Task: estimate the LDA result for a (0001) slab of SnMn$_{3}$ (space group No. 194) (8.5 Å slab) (remark: doubtful: it includes the strain energy of another functional's geometry).
Answer: surface energy 2.26 J/m^2

Task: estimate the GGA-PBEsol result for a film with its surfaces parallel to the (0001) planes of Co$_{3}$Ti (thickness ≈ 8 Å, Pt substituted for the outermost Ti) (remark: doubtful).
Answer: average nearest-neighbor distance 2.457 Å, thickness between the outermost atoms 6.086 Å and nearest-neighbour distance from a substitution site to the rest of the slab 2.497 Å

Q: What does r²SCAN give for AlAu$_{2}$Pd$_{3}$ (space group No. 65)?
A: The electronic density of states near the Fermi level (within about 0.4 eV) is 0.276 states/eV per atom.

Q: What does revTPSS give for Y incorporated on the Sn sublattice (Y$_{Sn}$) in δ-SnAu (12.5% Y doping)?
A: The electronic density of states near the Fermi level (within about 0.4 eV) is 0.390 states/eV per atom.

Task: estimate the HSEsol result for AlB7Sb8 (space group Imm2).
Answer: harmonic average of the effective mass of holes over crystal directions 0.254 m0

Task: estimate the r²SCAN result for Al incorporated on the Pt sublattice (Al$_{Pt}$) (8-fold site) in Zn$_{7}$AuPt$_{2}$ (space group No. 156) (1 in every 6 substituted).
Answer: substitution energy 1.73 eV

Task: estimate the r2SCAN+rVV10 result for Sn$_{4}$NbS$_{8}$Se$_{2}$ (space group No. 164).
Answer: electronic density of states near the Fermi level (within about 0.4 eV) 0.171 states/eV per atom

Task: estimate the MACE-MPA-0 (machine-learned potential) result for Si substituting for Ga (site 1 of 2) in Ga4Al2P3As3 (space group P-4m2) (1 in 16).
Answer: substitution energy 0.74 eV

Q: What does optB88-vdW give for Sb incorporated on the Sn sublattice (Sb$_{Sn}$) (site 1 of 2) in Sn$_{2}$ReMoS$_{8}$ (space group No. 1) (1 in every 6 substituted) (remark: doubtful: it includes the strain energy of another functional's geometry)?
A: The substitution energy is 0.55 eV.

Task: estimate the GAM result for a neutral In vacancy (V$_{In}$) (next to 2 As and 2 P) in In$_{5}$P$_{2}$AsSb$_{2}$ (space group No. 8) (30-atom supercell, referenced to the pure elements) (remark: doubtful).
Answer: formation energy E$_{f}$ 3.22 eV

Q: What does GGA-PBEsol give for the (111) surface of V (space group Im-3m) (7.7 Å film)?
A: The electronic density of states near the Fermi level (within about 0.2 eV) is 1.492 states/eV per atom.

Q: What does SevenNet-l3i5 (machine-learned potential) give for BaMoFeP2 (space group I-4m2)?
A: The mean atomic volume is 20.5 Å³/atom.

Task: estimate the r²SCAN result for a (11$\bar{2}$0) slab of SrLi$_{2}$Se$_{2}$ (space group No. 164) (10.7 Å slab).
Answer: calculated VBM–CBM gap 3.20 eV

Task: estimate the vdW-DF result for Ag incorporated on the In sublattice (Ag$_{In}$) in NbInO$_{4}$ (space group No. 13) (25% Ag doping) (remark: doubtful: the cells may differ in a second way, such as a distortion that only some of them made, so their differences needn't come from the stated change).
Answer: calculated maximum gap around the Fermi energy 2.180 eV and calculated E$_{gap}$ (HOMO-LUMO) 0.081 eV

Task: estimate the r2SCAN+D3(BJ) result for Ti$_{2}$I$_{5}$Br (space group No. 38).
Answer: calculated VBM–CBM gap 0.37 eV

Q: What does OFR2 give for In incorporated on the Sc sublattice (In$_{Sc}$) in ScTe (space group No. 194) (1 in every 16 substituted)?
A: The electronic density of states near the Fermi level (within about 0.4 eV) is 0.651 states/eV per atom.

Task: estimate the r²SCAN result for SnSi$_{3}$C$_{2}$Ge$_{2}$ (space group No. 5).
Answer: a-axis lattice constant 11.04 Å, unit-cell parameter b 5.087 Å and c-axis length 5.171 Å

Q: What does GGA-PBEsol give for a (110) slab of Cu$_{2}$NiMo (space group No. 99) (9.1 Å slab)?
A: The electronic density of states near the Fermi level (within about 0.2 eV) is 0.812 states/eV per atom.

Q: What does HSE give for Sb incorporated on the P sublattice (Sb$_{P}$) (site 1 of 2) in NaP$_{4}$N$_{7}$ (space group No. 15) (1 in every 16 substituted)?
A: The a-axis lattice constant is 12.47 Å, the unit-cell parameter b is 8.595 Å, the c-axis length is 5.203 Å, the average of the 4 shortest interatomic distances from the doping site is 1.931 Å and the volume change per atom is 2.604 %.

Q: What does SevenNet-0 (machine-learned potential) give for GdLuTi4Ir4 (space group Cmmm) (remark: doubtful: it relaxed to a cell whose proportions differ from the given one's by over 8%)?
A: The mean atomic volume is 19.0 Å³/atom.

Task: estimate the r²SCAN result for a (100) slab of Ni$_{2}$Co$_{4}$Ru (space group No. 107) (6.3 Å slab) (remark: doubtful: the cells may differ in a second way, such as a distortion that only some of them made, so their differences needn't come from the stated change).
Answer: electronic density of states near the Fermi level (within about 0.2 eV) 1.008 states/eV per atom, spin polarization near E$_{F}$ -52.49 % and largest on-site spin moment 2.126 Bohr magnetons

Task: estimate the PBEsol+SOC result for the (100) surface of UBi2 (space group P4/nmm) (4.4 Å film) (remark: not the ground state).
Answer: electronic density of states near the Fermi level (within about 0.2 eV) 2.317 states/eV per atom, largest on-site spin moment 1.689 Bohr magnetons and largest absolute orbital contribution to an atom's magnetic moment 3.082 Bohr magnetons

Q: What does GGA-PBEsol give for a (101) slab of AlIn$_{4}$Mg$_{5}$ (space group No. 123) (9.4 Å slab)?
A: The workfunction is 3.86 eV.

Q: What does HSE12s give for a (11$\bar{2}$0) slab of Zn$_{2}$BeSe$_{2}$Te (space group No. 156) (9.9 Å slab)?
A: The electron affinity χ is 3.24 eV.

Task: estimate the PET-OMat-S (machine-learned potential) result for a neutral interstitial Li atom (Li$_{i}$) in Sn$_{3}$Si$_{13}$ (space group No. 8) (Si-rich environment, 32 atoms per supercell).
Answer: formation energy E$_{f}$ 0.18 eV

Q: What does r2SCAN+rVV10 give for a (010) slab of double perovskite NbScSr$_{2}$O$_{6}$ (space group No. 14) (5.7 Å slab)?
A: The electron affinity χ is 1.40 eV.

Task: estimate the r²SCAN result for a (001) slab of Al (space group No. 213) (8.7 Å slab).
Answer: surface energy 0.93 J/m^2
Measurements on Al (fcc, Fm-3m) find a mean surface energy of 1.1 J/m².

Task: estimate the GGA-PBEsol result for C incorporated on the N sublattice (C$_{N}$) in MnN$_{4}$H$_{8}$Cl$_{2}$ (space group No. 12) (1 in every 12 substituted).
Answer: total spin magnetic moment of the cell 14 Bohr magnetons and largest on-site spin moment 4.307 Bohr magnetons

Q: What does MS-B86bl give for a (100) slab of Pt$_{2}$GeSn (space group No. 59) (6.0 Å slab)?
A: The workfunction is 4.54 eV.

Task: estimate the r2SCAN+D3(BJ)-ATM result for RhBaGe$_{3}$ (space group No. 107).
Answer: calculated VBM–CBM gap 0.00 eV

Q: What does HSE give for a neutral Se interstitial in Zn8SSe7 (space group P1) (32-atom cell, from the pure elements) (remark: doubtful: it includes the strain energy of another functional's geometry)?
A: The formation energy E$_{f}$ is 2.53 eV.

Q: What does v2-sregTM give for Fe2Co2Ge (space group R-3m)?
A: The net magnetic moment μ is 1.60 Bohr magnetons per atom.